Within r2SCAN+rVV10, substitutional iron on the vanadium site (Fe_V) (next to 8 V) in V8Rh [No. 139] (1 out of 24) is found to have a density of states within about 0.4 eV of the Fermi level of 0.974 states/eV per atom.

Be substituting for Al (site 1 of 2) in D022 TaAl3 [I4/mmm] (6.67% Be) was studied in DFT-HSE06, where its density of states within about 0.4 eV of the Fermi level equals 0.176 states/eV per atom.

Y3MoC3 [No. 63] was studied in optB86b-vdW, where its density of states within about 0.4 eV of the Fermi level equals 0.427 states/eV per atom.

Within MS-PBEl, a neutral vacancy on the phosphorus sublattice (V_P) (9-fold site) in NbCoP [No. 157] (calculated in a cell of 27 atoms) is found to have a density of states within about 0.4 eV of the Fermi level of 0.645 states/eV per atom.

Within DFT-r2SCAN, V2NiPt3Si6 [No. 42] is found to have a density of states within about 0.4 eV of the Fermi level of 0.474 states/eV per atom, a spin polarisation near the Fermi level of 62.38 % and a largest spin moment on one atom of 0.956 μB.

Within DFT-PBEsol, Ru2CoNi [No. 47] is found to have a density of states within about 0.4 eV of the Fermi level of 1.328 states/eV per atom, a spin polarisation near the Fermi level of -5.31 % and a largest spin moment on one atom of 0.956 μB.

Within DFT-HSE06, a neutral vacancy on the palladium sublattice (V_Pd) in RhPdCu6 [No. 123] (calculated in a cell of 32 atoms) is found to have a density of states within about 0.4 eV of the Fermi level of 0.351 states/eV per atom.

Cu3AsSe4 [No. 121] was studied in r2SCAN+SOC, where its density of states within about 0.4 eV of the Fermi level equals 0.344 states/eV per atom.

Within DFT-HSE06, substitutional molybdenum on the niobium site (Mo_Nb) in Hf2ZrNbN4 [No. 25] (1 out of 4) is found to have a density of states within about 0.4 eV of the Fermi level of 0.268 states/eV per atom.

Ba2LiOsO6 [Fm-3m] was studied in TM, where its density of states within about 0.4 eV of the Fermi level equals 0.550 states/eV per atom.

Substitutional magnesium on the tin site (Mg_Sn) in La3Sn4Bi [No. 140] (1 out of 16) was studied in DFT-r2SCAN, where its density of states within about 0.4 eV of the Fermi level equals 0.527 states/eV per atom.

Within vdW-DF3-opt2, Mg2Pd4AuBi [No. 166] is found to have a density of states within about 0.4 eV of the Fermi level of 0.402 states/eV per atom.